formula, symmetry, case, functional, remark, result
Ba2Pd6AlSb, R-3m, "(11-20) surface, 6.8 Å thin film", HISS, "doubtful: the cells may differ in a second way, such as a distortion that only some of them made, so their differences needn't come from the stated change", average DOS within approximately ±0.2 eV of the Fermi level 0.200 states/eV per atom
Sc2ZrIn, I-4m2, -, DFT (PBEsol), -, average DOS within approximately ±0.2 eV of the Fermi level 1.300 states/eV per atom; avg. Fermi velocity v_F 1.802 10⁵ m/s
CaAu2AgAl2, P-3m1, -, TM, -, average DOS within approximately ±0.2 eV of the Fermi level 0.361 states/eV per atom
Rh4Cu, I4/m, "(1 1 0) surface, 4.2 Å thin film", HISS, -, average DOS within approximately ±0.2 eV of the Fermi level 0.868 states/eV per atom